First-principles data

1. monoclinic AgLi₆₀Nb₁₁O₆₀ in Pm, No. 6: HSE06 calculated band gap with spin-orbit coupling 2.55 eV
2. Hf7WO16 in P1: HSE06 calculated band gap with spin-orbit coupling 2.81 eV
3. monoclinic Cr₂₂O₇₂PRe in Pm, No. 6: HSE06 calculated band gap with spin-orbit coupling 1.02 eV
4. triclinic BiO₅₆P₁₆Tl₃₁ in P1, No. 1: HSE06 calculated band gap with spin-orbit coupling 1.75 eV
5. Pb15Zr16O45(TeO3) in P1: HSE06 calculated band gap with spin-orbit coupling 2.12 eV, density 7.79 g/cm³, energy above competing phases 73 meV/atom
6. rhombohedral Ba₄Bi₂GaInO₁₂ in R-3, No. 148: HSE06 calculated band gap with spin-orbit coupling 0.96 eV
7. monoclinic GaMg₁₅Te₁₆ in C2/m, No. 12: HSE06 calculated band gap with spin-orbit coupling 2.32 eV
8. CaMg2Zn12GeF32 in C2: HSE06 calculated band gap with spin-orbit coupling 4.66 eV